Calculated properties

DFT-r2SCAN predicts that InP (F-43m) with Ga replacing 3.12% of the In atoms (6.1×10²⁰ cm⁻³) (periodic array of neutral dopants, at the undoped r2SCAN+rVV10 lattice, no spin-orbit coupling) (remark: not checked against measurements) has a number of free charge carriers in the host bands per impurity atom of 0.00.
RPBE//rev-vdW-DF2 predicts that HCO adsorbed on Mo(110) precovered with 2.7 N(CH3)2 per nm² (1.12 nm² cell) (remark: the same calculation in rev-vdW-DF2 missed its lab check on clean surfaces) has a ΔE_form with CH4, H2O and H2 gases as the energy reference of 0.98 eV and an adsorption energy penalty vs. the clean surface (positive = weaker binding) of 0.02 eV.
r2SCAN on r2SCAN+rVV10 geometries predicts that the adsorbed product of the step O-H* + TiCl4 → O-TiCl3* + HCl on (010) β-Ga2O3 hydroxylated to 5.8 bridging and 5.8 terminal OH/nm² (coverage 0.73 per nm²) (remark: the product may have lower forms) has an adsorbate-induced VL shift vs. the surface before adsorption of 0.61 eV.
DFT-r2SCAN predicts that Cd_{i} migration in tantalum nitride (Ta4N3) [I4/mmm, no. 139] (vacancy-ordered rock-salt structure) has a Bader atomic charge of cadmium in the transition-state configuration of -0.86 e, a transition-state cadmium magnetic moment of 0 μ_B, a relaxation volume at the saddle point of 26.7 Å3, a minimum Cd-Ta distance at the transition state of 2.45 Å and a minimum Cd-N distance at the transition state of 2.85 Å.
PBEsol ΔSCF on r2SCAN+rVV10 geometries predicts that a surface O atom (bonded to 3 Al; 2.3 Å below the adsorbate-free surface's top heavy atom) beside the adsorbed product of the step O-H* + ZrCp(NMe2)3 → O-Zr(C5H5)(NMe2)2* + HNMe2 on Al2O3(0001) (α phase, hydroxylated, terminal OH: 5.1 nm⁻², bridging OH: 5.1 nm⁻²) (coverage 0.73 per nm²) (remark: its lab check passed, but had no case like this; the product may have lower forms) has an O 1s binding energy (referenced to the vacuum level of the adsorbate-free surface, calibrated to one measured line) of 536.15 eV and an O 1s CLS relative to the substrate component of -0.36 eV.
r2SCAN+rVV10 gives the band of the symmetric Ir-C stretch of CH bonded to two C and Ir (one mode per cell) at the reacting site after the step RuCp2 → Ru(C5H5)* + C5H5* on pristine Ir(111) (1.0 nm² cell) (remark: not checked against measurements; the product may have lower forms) an integrated IR absorption intensity per cell, polarised along the surface normal of 0.6 km/mol.
r2SCAN on HSE06 geometries predicts that an Au-on-Zr substitution (Au_{Zr}) in monoclinic zirconia [P2_1/c, no. 14] (charge -2, spin 1/2, about C1 symmetry) has a total gold spin population of 0.51 electrons, a total oxygen spin population of 0.45 electrons and a total zirconium spin population of 0.04 electrons.
DFT-r2SCAN gives a Zn atom (bonded to 5 O; to 4 O without the defect; 3.88 Å from the defect) at interstitial H (charge +1; as a hydroxyl; nearest metals In at 2.6 Å, In at 2.7 Å, In at 2.8 Å, Zn at 3.0 Å and In at 3.1 Å) in amorphous InZnO_x (In/Zn = 1/1) (remark: such values missed their lab check; a learned potential made the glass) an electric quadrupole interaction constant C_Q(⁶⁷Zn) of 22.2 MHz and an electric field gradient asymmetry parameter of 0.40.
RPBE//rev-vdW-DF2 predicts that the reaction Rh(EtCp)(CO)2* → Rh(EtCp)(CO)* + CO* on Rh(111) precovered with 10.2 O per nm² (1.57 nm² cell) (remark: the reactant is unbound in this method, so this means little) has a reaction barrier measured from the adsorbed reactant of 0.24 eV.
HSE06 ΔSCF on r2SCAN+rVV10 geometries predicts that a surface Si atom (bonded to 2 Si and Ge, and to C of the adsorbate; 0.4 Å below the adsorbate-free surface's top heavy atom) beside reacted Pt(MeCp)Me3 (split into C8H13Pt (on Ge and Si) and CH3 (on Si)) on bare Si0.5Ge0.5(100) slab with surface dimers buckled in a p(2 × 2) pattern (coverage 0.82 per nm²) (remark: its lab check passed, but had no case like this; one random arrangement of the alloy; other products may be lower) has a Si 2p3/2 binding energy (referenced to the vacuum level of the adsorbate-free surface, calibrated to one measured line) of 104.09 eV and a Si 2p3/2 CLS relative to the substrate component of -0.14 eV.
RPBE on r2SCAN+rVV10 geometries gives one Nb atom on free-standing monolayer 1H-WSe2 with two neighbouring Se vacancies in the upper face (remark: not checked against measurements; the top is a crossing of two electronic states; from below, a trap on the path costs more to leave; leaving the opening costs more) an activation energy for passing through the sheet from above, starting from the landing site of 3.69 eV.
DFT-PBEsol gives S at the Σ3 (112)[1-10] symmetric tilt grain boundary in bcc W (one solute atom per 0.74 nm²) (remark: only its sign in r2SCAN was checked against measurements) a solute-induced change in the work of separation per solute atom in the Rice-Wang model, solute staying where cleavage leaves it (negative = embrittling) of -3.42 eV.
DFT-r2SCAN predicts that an O atom (bonded to 2 In and 2 Ga; 3.66 Å from the defect) at an O vacancy (charge +2; the missing O was bonded to 1 In, 1 Ga and 1 Zn; nearest metals In at 2.1 Å, Ga at 2.4 Å, Zn at 2.7 Å, Ga at 3.6 Å and Ga at 3.7 Å) in amorphous InGaZnO4 generated with a cooling rate of 3 K/ps (remark: such values missed their lab check; a learned potential made the glass; includes a lasting rearrangement of the glass) has a C_Q(¹⁷O) of 3.95 MHz and an electric field gradient asymmetry parameter of 0.47.
DFT-r2SCAN gives a silicon dangling bond with one oxygen and two silicon neighbors close to the interface of a HfO2/SiO2 bilayer on Si(001) (model 2) (0.5 Å into the Si from interface 1, the upper (001) face of Si against SiO2, total charge 0, reaction: Si• + H2 → Si-H + H) (remark: one path at one site in one model; the same calculation in HSE06 missed its lab check) a ΔE(∞), reactants and products each at infinite separation of 1.01 eV.
LAK on r2SCAN geometries predicts that a Ga atom (bonded to 5 O at 1.86 to 2.08 Å) (the higher in coupling of 2 such) in amorphous InGaO_x (In/Ga = 1/1) (defect-free, quenched sample 6) (remark: such values missed their lab check; a learned potential made the glass) has a ⁷¹Ga QCC (C_Q) of 24.8 MHz.
harmonic transition-state theory on rev-vdW-DF2 predicts that the surface reaction SiCH2CHCH2_ads → CH2CHCH2_ads + Si_ads on CoSi2(110) terminated by both Co and Si atoms (remark: this method missed its lab check on barriers) has a log10 of the forward rate constant in s⁻¹ at 200 °C of 3.6, a log10 of the forward rate constant in s⁻¹ at 300 °C of 5.1, a log10 of the forward rate constant in s⁻¹ at 400 °C of 6.3 and a log10 of the reverse rate constant in s⁻¹ at 300 °C, per site at unit coverages of 7.0.